Compound, Space group, Case, Theory, Calculated VBM–CBM gap [eV], expt.
RbK2TlBr4, "P2/m, No. 10", +1.2% biaxial strain in the (001) plane, DFT-r2SCAN, 4.20, -
SnO, "P6_3mc, No. 186", -, DD-RSH-CAM, 2.07, "SnO (P4/nmm): band gap = 0.7 eV (indirect, approximate)"